Formula & Symmetry & System & Method & Remark & Result \\
\hline
hydroxyl-terminated α-Al₂O₃(0001), 15.3 bridging OH per nm² & - & reaction O-H* + Cu(dmap)2 → O-Cu(dmap)* + Hdmap (first ligand exchange; dmap = 1-dimethylamino-2-propoxo), 1.37 nm² cell & r²SCAN+rVV10 & not checked against measurements & ΔE_ads before reaction (negative if bound) -1.69 eV; ΔE_rxn from the separated reactants to the separated products 0.17 eV; E(separated products, best site found) − E(separated reactants) -0.16 eV; reaction energy to the adsorbed product state, referenced to the separated reactants, before desorption -0.67 eV; product desorption energy 0.84 eV \\
gaseous SiMeCl2 & - & name: dichloro(methyl)silicon & G0W0@ωB97X-D3(BJ)//ωB97X-D3(BJ) & not checked against measurements & BE of occupied level 13 (levels counted from the highest, degeneracies grouped) 25.1 eV; BE of occupied level 14 (levels counted from the highest, degeneracies grouped) 25.9 eV \\
polar orthorhombic (Pca21) Hf₀.₅Zr₀.₅O₂ with Ga on 12.5% of the cation sites and compensating vacancies on 3.12% of the O sites & - & (111) film at 0% biaxial strain, one quasi-random Hf14Zr14Ga4O62 cell, lowest unconstrained path found for polarization reversal in 32 formula units & r²SCAN+rVV10 & not checked against measurements & switching barrier Eb 72.5 meV per formula unit \\
rhombohedral Bi₂Te₃ & - & point defect Tiᵢ & r²SCAN+rVV10 with HSE06 band edges & a lower state may be missing; a further charge may be stable; this method missed its lab check & q_min (lowest stable charge state) 1 e \\
amorphous Ga-Zn oxide (Ga:Zn = 1:1) & - & O atom (neighbours Ga at 1.82 Å (which has 3 O), Ga at 1.89 Å (4 O), Zn at 1.93 Å (3 O); 2.92 Å from the defect) at an O vacancy (charge +2; the missing O was bonded to 2 Ga and 2 Zn; nearest metals Ga at 2.5 Å, Zn at 2.6 Å, Zn at 3.0 Å, Ga at 3.1 Å and Zn at 3.1 Å), 1 eV broadening, energy scale calibrated to ZnO's measured peak & LAK with a full core hole on r²SCAN geometries & such values missed their lab check; a learned potential made the glass & onset energy of the oxygen K-edge NEXAFS spectrum at the 0.25 Mb level 532.44 eV; center of mass of the O K-edge XAS spectrum between 528 and 548 eV 538.71 eV; O K-edge XAS peak position (1st of 3 peaks) 533.7 eV; position of the 2nd of 3 oxygen K-edge absorption peaks 538.7 eV; energy of the 3rd of 3 peaks in the O K-edge XAS spectrum 546.5 eV \\
reaction 7/4 TiI4(g) + 4 Si2Cl6(g) → TiSi(s) + 3/4 TiCl4(g) + 7 SiCl3I(g) & - & - & RPBE//rev-vdW-DF2 & this method missed its lab check, putting depositions too far uphill & electronic energy of reaction 0.42 eV; thermodynamic driving force as ΔG of reaction at 200 °C, each gas at 1 bar -1.01 eV; thermodynamic driving force as ΔG of reaction at 300 °C, each gas at 1 bar -1.27 eV; thermodynamic driving force as ΔG of reaction at 400 °C, each gas at 1 bar -1.53 eV \\
AuAl2 & Fm-3m & Zr on Au's site, rich limits set by the pure elements or spontaneous vacancies, ignoring other compounds & PBEsol on r²SCAN geometries & not checked against measurements & solution energy of Zr under Au-rich conditions, relative to bulk Zr 3.48 eV; solution energy of Zr under Al-rich conditions, relative to bulk Zr 2.12 eV \\
the gas-phase insertion InCl3 + GeH2 → In(GeH2Cl)Cl2 & - & - & PBE0-D3(BJ)//ωB97X-D3(BJ) & - & enthalpy change from reactants to products at 298 K -199.5 kJ mol⁻¹ \\
the aqueous cleavage of the Si-H bond of SiH(SiH3)F-H (a cluster model of silicon) by water & - & 3 further explicit waters, in pure water, associative path & ωB97M-V/C-PCM//B3LYP-D4 & this method missed its lab check; in ωB97M-V/SMD it lies below a neighboring minimum, so is no barrier from that side & free energy of activation from the separated reactants to the first transition state at 25 °C (Si–O bond formation with 2 hydrogen transfers) 74.3 kJ mol⁻¹ \\
HfZrO₄ (hafnium zirconium oxide) & Pc & point defect Ag(Hf), polar orthorhombic phase, Hf and Zr in alternate (001) planes, charge 0, spin 1/2, about C1 symmetry, nucleus: Hf with 8 O at 2.04 to 2.69 Å, 2.69 Å from the atom with the most spin & hybrid DFT (HSE06) & - & site spin magnetisation (Voronoi-cell integration) -0.009 electrons; p-projected spin magnetization within the atom's PAW sphere -0.001 electrons; integrated d spin density inside the atomic PAW sphere -0.008 electrons \\
amorphous indium gallium zinc oxide with an atomic ratio of In:Ga:Zn = 3:2:1 & - & O atom (bonded to 1 Ga and 2 Zn; 3.81 Å from the defect) at an O vacancy holding one H (charge -1; as H on metal; the missing O was bonded to 2 In and 1 Ga; nearest metals Ga at 1.7 Å, In at 1.8 Å, In at 2.2 Å, Ga at 3.1 Å and Ga at 3.4 Å) & HSE06 on r²SCAN geometries & such values missed their lab check; a learned potential made the glass; it may ionize in a larger cell; metals trap two of the electrons, and in HSE06 such forms are almost never as stable as charge +1 & ¹⁷O quadrupole coupling constant (C_Q) 5.39 MHz \\
*Ti(CH₃)Cl₃ + *AlCl₃ → *Ti(CH₃)Cl₂ + *AlCl₄ on Al-terminated Al₃Ti(110) & - & - & harmonic transition-state theory on r²SCAN+rVV10//rev-vdW-DF2 & the same calculation in rev-vdW-DF2 missed its lab check on barriers; further bonds break past the saddle & base-10 logarithm of the per-site forward rate constant in s⁻¹ at 200 °C and unit coverages 3.1; base-10 logarithm of the per-site forward rate constant in s⁻¹ at 300 °C and unit coverages 4.8; base-10 logarithm of the per-site forward rate constant in s⁻¹ at 400 °C and unit coverages 6.0 \\